compound & symmetry & case & theory & remark & result & experiment \\
\hline
BiSbSe2I2 & Pmn21 & - & HSE06@PBE & - & computed band gap 1.99 eV & - \\
Na2CoGeO4 & Pmn21 & +1% biaxial strain in the (100) plane & PBEsol & - & largest spin moment on one atom 2.492 μB; energy relative to the unstrained cell 1.016 meV/atom; mean in-plane stress, positive in tension 1.439 GPa & unstrained Na2CoGeO4 (phase not stated): ordered moment = 3 μB (for Co, 1.2 K) \\
TaNb3Se8 & P2/m & +1.5% uniaxial strain along [100], other dimensions held & GFN1-xTB (tight binding) & - & density of states within about 0.4 eV of the Fermi level 1.260 states/eV per atom; energy relative to the unstrained cell 2.080 meV/atom; uniaxial stress, positive in tension 2.070 GPa & - \\
rhombohedral LiInCl4 & #166 & - & PBE+D3(BJ) & - & density 3.254 g/cm³; mean distance to the nearest neighbour 2.421 Å; lattice constant a 5.017 Å; lattice constant c 18.51 Å; mean distance from the Li site to its 2 nearest neighbours 2.476 Å & - \\
monoclinic SnSi5 & #12 & - & GFN1-xTB (tight binding) & - & volume 23.4 Å³/atom & - \\
tetragonal Rb5Cl4I & #123 & constrained to the Cs5Cl4I lattice & PBE0@PBE & - & computed smallest direct gap 5.158 eV & - \\
trigonal KMgNiO6I & #149 & - & PBEsol+U & - & largest spin moment on one atom 1.702 μB & - \\
CsCl-type NiMn & - & constrained to the NiTi lattice & r2SCAN & - & net magnetic moment 2.44 μB/atom & - \\
monoclinic Li3Co2NiO6 & #12 & ε_biax = -1.6% in the (001) plane & PET-OMat-S (machine-learned potential) & - & energy relative to the unstrained cell 3.225 meV/atom; mean in-plane stress, positive in tension -3.980 GPa & - \\
rhombohedral InGa2P3 & #146 & constrained to the InGa2As3 lattice & vdW-DF-C09 & - & computed band gap 0.17 eV & - \\
trigonal ZrTiN2 & #156 & ε_biax = +0.5% in the (0001) plane & LDA & - & volume 10.4 Å³/atom & - \\
MgAg2La & Fm-3m & - & vdW-DF-C09 & - & volume 22.7 Å³/atom & - \\
Zn4SSe2Te & I-4 & - & HSE06@PBE & - & computed smallest direct gap 2.067 eV & - \\
TiWRu2 & P4/mmm & - & PBEsol & - & lattice constant a 2.949 Å; lattice constant c 6.582 Å; density 12.58 g/cm³; mean distance to the nearest neighbour 2.623 Å & - \\
monoclinic TaNbW2Se8 & #6 & - & PBEsol & - & formation energy -0.43 eV/atom & - \\
trigonal GaAlSbBi & #156 & ε_biax = +1.5% in the (0001) plane & PBE & without LO-TO splitting & highest zone-center phonon frequency 291 cm-1 & - \\